First-principles data

nitrogen substituting for oxygen in amorphous InGaZnO₄ generated with a cooling rate of 3 K/ps, original O-site coordination: Ga, Zn and In at 1.87, 2.06 and 2.12 Å, respectively by DD-PBE0 (remark: a learned potential made the glass; not checked against measurements, and a related check on crystals missed; one site in one model) → E_CBM - E(−/+) 1.48 eV, E(−/+) - E_VBM 1.95 eV